DFT results

When an O atom (neighbours Ga at 1.85 Å (which has 4 O), Zn at 1.89 Å (4 O), In at 2.10 Å (4 O); 3.13 Å from the defect) at an O vacancy (charge +1; the missing O was bonded to 1 In, 1 Ga and 1 Zn; nearest metals Ga at 1.6 Å, In at 2.0 Å, Zn at 2.4 Å, Zn at 3.2 Å and Zn at 3.3 Å) in amorphous InGaZnO_x (In/Ga/Zn molar ratio 1/1/2) is calculated with DFT-r2SCAN (remark: not checked against measurements; a learned potential made the glass; this form is never the stable one in HSE06), the isotropic ¹⁷O hyperfine coupling is -41.6 MHz, the principal ¹⁷O hyperfine value (smallest in size) is -32.3 MHz, the principal ¹⁷O hyperfine value (middle in size) is -32.6 MHz and the principal ¹⁷O hyperfine value (largest in size) is -60.0 MHz.
We ran HSE06 on r2SCAN geometries on an O atom (neighbours Ga at 1.85 Å (which has 4 O), In at 2.21 Å (5 O), In at 2.28 Å (5 O), Zn at 2.40 Å (5 O); 3.46 Å from the defect) at an O vacancy holding two H (charge +1; as one H on metal and a hydroxyl; the missing O was bonded to 1 In and 2 Ga; nearest metals Ga at 2.0 Å, Ga at 2.2 Å, In at 2.3 Å, Zn at 2.9 Å and Zn at 3.0 Å) in amorphous InGaZnO4 (remark: not checked against measurements; a learned potential made the glass; it may ionize in a larger cell; this form is never the stable one in HSE06) and found that its isotropic ¹⁷O hyperfine coupling is -84.8 MHz, its principal ¹⁷O hyperfine value (smallest in size) is -78.6 MHz, its principal ¹⁷O hyperfine value (middle in size) is -78.9 MHz and its principal ¹⁷O hyperfine value (largest in size) is -96.9 MHz.
We ran HSE06 on r2SCAN geometries on an O atom (neighbours Ga at 1.87 Å (which has 3 O), Ga at 1.95 Å (5 O), Zn at 2.10 Å (4 O), Ga at 2.20 Å (5 O); 2.94 Å from the defect) at an O vacancy (charge +1; the missing O was bonded to 2 Ga and 2 Zn; nearest metals Ga at 1.8 Å, Ga at 2.0 Å, Zn at 2.5 Å, Zn at 2.5 Å and Zn at 2.8 Å) in Ga-Zn-O in the amorphous phase (Ga:Zn at. ratio 2:1) (remark: not checked against measurements; a learned potential made the glass; this form is never the stable one in HSE06) and found that its isotropic ¹⁷O hyperfine coupling is -56.1 MHz, its principal ¹⁷O hyperfine value (smallest in size) is -45.8 MHz, its principal ¹⁷O hyperfine value (middle in size) is -45.9 MHz and its principal ¹⁷O hyperfine value (largest in size) is -76.4 MHz.
When an O atom (neighbours Ga at 1.86 Å (which has 4 O), Zn at 1.89 Å (3 O), Ga at 1.99 Å (5 O); 2.43 Å from the defect) at interstitial H (charge 0; as H on metal; nearest metals Zn at 1.7 Å, Zn at 1.9 Å, Zn at 2.7 Å, In at 2.8 Å and Zn at 2.8 Å) in amorphous InGaZnO_x (In/Ga/Zn molar ratio 1/3/2) is calculated with HSE06 on r2SCAN geometries (remark: a learned potential made the glass; this form is never the stable one in HSE06), the isotropic ¹⁷O hyperfine coupling is -20.0 MHz, the principal ¹⁷O hyperfine value (smallest in size) is -3.4 MHz, the principal ¹⁷O hyperfine value (middle in size) is -3.6 MHz and the principal ¹⁷O hyperfine value (largest in size) is -52.9 MHz.
We ran DFT-r2SCAN on an O atom (neighbours Ga at 1.90 Å (which has 4 O), Ga at 1.91 Å (4 O), Ga at 1.94 Å (3 O); 5.8 Å from the defect) at an O vacancy holding one H (charge 0; as H on metal; the missing O was bonded to 1 Ga and 3 Zn; nearest metals Zn at 2.0 Å, Zn at 2.0 Å, Ga at 2.0 Å, Zn at 2.1 Å and Zn at 3.6 Å) in amorphous Ga-Zn oxide (Ga:Zn = 1:1) (remark: not checked against measurements; a learned potential made the glass; this form is never the stable one in HSE06) and found that its isotropic ¹⁷O hyperfine coupling is -75.2 MHz, its principal ¹⁷O hyperfine value (smallest in size) is -67.5 MHz, its principal ¹⁷O hyperfine value (middle in size) is -67.6 MHz and its principal ¹⁷O hyperfine value (largest in size) is -90.7 MHz.
We ran LAK on r2SCAN geometries on an O atom (neighbours Ga at 1.92 Å (which has 4 O), Zn at 1.96 Å (4 O), In at 2.09 Å (5 O); 1.95 Å from the defect) at an O vacancy (charge +1; the missing O was bonded to 1 In, 2 Ga and 1 Zn; nearest metals Ga at 1.7 Å, Zn at 1.9 Å, In at 2.5 Å, Ga at 2.7 Å and Ga at 3.0 Å) in amorphous InGaZnO_x (In/Ga/Zn molar ratio 1/3/6) (remark: not checked against measurements; a learned potential made the glass; it may ionize in a larger cell; this form is never the stable one in HSE06) and found that its isotropic ¹⁷O hyperfine coupling is -101 MHz, its principal ¹⁷O hyperfine value (smallest in size) is -94.0 MHz, its principal ¹⁷O hyperfine value (middle in size) is -94.0 MHz and its principal ¹⁷O hyperfine value (largest in size) is -115 MHz.
When an O atom (neighbours Ga at 1.84 Å (which has 3 O), In at 2.12 Å (4 O), In at 2.24 Å (6 O); 3.06 Å from the defect) at an O vacancy (charge +1; the missing O was bonded to 2 In, 1 Ga and 1 Zn; nearest metals Ga at 1.8 Å, Zn at 1.9 Å, In at 2.7 Å, In at 2.8 Å and Zn at 3.3 Å) in amorphous InGaZnO_x (In/Ga/Zn molar ratio 2/1/2) is calculated with HSE06 on r2SCAN geometries (remark: not checked against measurements; a learned potential made the glass; this form is never the stable one in HSE06), the isotropic ¹⁷O hyperfine coupling is -40.1 MHz, the principal ¹⁷O hyperfine value (smallest in size) is -29.3 MHz, the principal ¹⁷O hyperfine value (middle in size) is -29.4 MHz and the principal ¹⁷O hyperfine value (largest in size) is -61.6 MHz.
When an O atom (neighbours Zn at 1.90 Å (which has 3 O), Zn at 2.00 Å (4 O), Zn at 2.03 Å (5 O), Zn at 2.06 Å (4 O); 2.94 Å from the defect) at an O vacancy (charge +1; the missing O was bonded to 4 Zn; nearest metals Zn at 1.8 Å, Zn at 1.9 Å, Zn at 2.0 Å, Zn at 2.3 Å and Ga at 3.5 Å) in amorphous InGaZnO_x (In/Ga/Zn molar ratio 1/1/4) is calculated with DFT-r2SCAN (remark: not checked against measurements; a learned potential made the glass; this form is never the stable one in HSE06), the isotropic ¹⁷O hyperfine coupling is -12.5 MHz, the principal ¹⁷O hyperfine value (smallest in size) is -1.6 MHz, the principal ¹⁷O hyperfine value (middle in size) is -1.8 MHz and the principal ¹⁷O hyperfine value (largest in size) is -34.2 MHz.
When an O atom (neighbours Ga at 1.80 Å (which has 4 O), Ga at 1.89 Å (4 O), Ga at 2.22 Å (4 O); 2.21 Å from the defect) at an O vacancy (charge +1; the missing O was bonded to 3 Ga; nearest metals Ga at 1.5 Å, Ga at 1.8 Å, Ga at 2.3 Å, Ga at 3.2 Å and Ga at 3.3 Å) in amorphous Ga2O3 is calculated with HSE06 on r2SCAN geometries (remark: not checked against measurements; a learned potential made the glass; this form is never the stable one in HSE06), the isotropic ¹⁷O hyperfine coupling is -54.8 MHz, the principal ¹⁷O hyperfine value (smallest in size) is -43.3 MHz, the principal ¹⁷O hyperfine value (middle in size) is -43.7 MHz and the principal ¹⁷O hyperfine value (largest in size) is -77.3 MHz.
We ran LAK on r2SCAN geometries on an O atom (neighbours In at 2.07 Å (which has 3 O), In at 2.16 Å (6 O), In at 2.28 Å (6 O), In at 2.36 Å (6 O); 3.08 Å from the defect) at an O vacancy (charge +1; the missing O was bonded to 3 In; nearest metals In at 1.8 Å, In at 2.0 Å, In at 2.2 Å, In at 3.6 Å and In at 3.6 Å) in amorphous In-Zn oxide (In:Zn = 5:1) (remark: not checked against measurements; a learned potential made the glass; this form is never the stable one in HSE06) and found that its isotropic ¹⁷O hyperfine coupling is -29.0 MHz, its principal ¹⁷O hyperfine value (smallest in size) is -17.3 MHz, its principal ¹⁷O hyperfine value (middle in size) is -17.5 MHz and its principal ¹⁷O hyperfine value (largest in size) is -52.0 MHz.
We ran DFT-r2SCAN on an O atom (neighbours Zn at 1.94 Å (which has 4 O), Ga at 1.96 Å (5 O), Ga at 2.06 Å (4 O), Zn at 2.16 Å (4 O); 3.0 Å from the defect) at an O vacancy holding two H (charge +1; as one H on metal and a hydroxyl; the missing O was bonded to 3 Ga; nearest metals Ga at 1.8 Å, Ga at 1.9 Å, Ga at 2.3 Å, Zn at 2.8 Å and Ga at 3.0 Å) in Ga-Zn-O in the amorphous phase (Ga:Zn at. ratio 5:1) (remark: not checked against measurements; a learned potential made the glass; this form is never the stable one in HSE06) and found that its isotropic ¹⁷O hyperfine coupling is -86.0 MHz, its principal ¹⁷O hyperfine value (smallest in size) is -72.0 MHz, its principal ¹⁷O hyperfine value (middle in size) is -73.0 MHz and its principal ¹⁷O hyperfine value (largest in size) is -112 MHz.
When an O atom (neighbours Zn at 2.06 Å (which has 4 O), In at 2.20 Å (5 O), In at 2.24 Å (5 O), In at 2.53 Å (6 O), In at 2.54 Å (6 O); 2.89 Å from the defect) at an O vacancy holding one H (charge 0; as H on metal; the missing O was bonded to 2 In, 1 Ga and 1 Zn; nearest metals In at 1.7 Å, In at 1.8 Å, Ga at 2.5 Å, Zn at 2.6 Å and Zn at 3.2 Å) in amorphous InGaZnO_x (In/Ga/Zn molar ratio 2/1/3) is calculated with LAK on r2SCAN geometries (remark: not checked against measurements; a learned potential made the glass; this form is never the stable one in HSE06), the isotropic ¹⁷O hyperfine coupling is -31.9 MHz, the principal ¹⁷O hyperfine value (smallest in size) is -22.4 MHz, the principal ¹⁷O hyperfine value (middle in size) is -22.5 MHz and the principal ¹⁷O hyperfine value (largest in size) is -50.8 MHz.